crystal; symmetry; case; theory; remark; result
Bi2Se2S; Pnma; gap: HSE06; Meep, on r2SCAN with the gap of HSE06; -; "mask-induced best-focus difference between two pitches 14.4 nm; contrast of the reticle's dense line/space pattern 92.8 %"
Sr₂BaSbN; P6₃/mmc, no. 194; gap: HSE06; Meep, on r2SCAN with the gap of HSE06; -; "mask-induced best-focus difference between two pitches 11.1 nm; contrast of the reticle's dense line/space pattern 94.7 %"
Os₄Re₂BaB₂; I4/mmm, no. 139; gap: HSE06; Meep, on r2SCAN; -; "mask-induced best-focus difference between two pitches 9.2 nm; contrast of the reticle's dense line/space pattern 92.5 %"
Os₂Re₂BaSi₄; C2/m, no. 12; gap: HSE06; Meep, on r2SCAN; -; "mask-induced best-focus difference between two pitches 6.3 nm; contrast of the reticle's dense line/space pattern 96.1 %"
Hf2TiPt2AuZn3; Cmcm; gap: HSE06; Meep, on PBEsol; -; "mask-induced best-focus difference between two pitches 7.4 nm; contrast of the reticle's dense line/space pattern 94.0 %"
SnSc₂Se₄; R3̄m, no. 166; gap: HSE06; Meep, on r2SCAN+rVV10 with the gap of HSE06; -; "mask-induced best-focus difference between two pitches 11.0 nm; contrast of the reticle's dense line/space pattern 93.6 %"
Pt3AgIn6; P-3m1; gap: HSE06; Meep, on PBEsol; -; "mask-induced best-focus difference between two pitches 9.8 nm; contrast of the reticle's dense line/space pattern 93.4 %"
WBi₄O₈Te; Pnc2, no. 30; gap: HSE06; Meep, on r2SCAN with the gap of HSE06; -; "mask-induced best-focus difference between two pitches 5.9 nm; contrast of the reticle's dense line/space pattern 96.6 %"
alpha-ThSi2-type lanthanum disilicide; I4₁/amd, no. 141; gap: HSE06; an index that was given by hand; with an index that was given by hand; "mask-induced best-focus difference between two pitches 15.5 nm; thickness giving an optical density (OD) of 3 at a wavelength of 193 nm 51 nm; contrast of the reticle's dense line/space pattern 92.5 %; film refractive index at 193 nm 0.80; film extinction coefficient at 193 nm 2.22"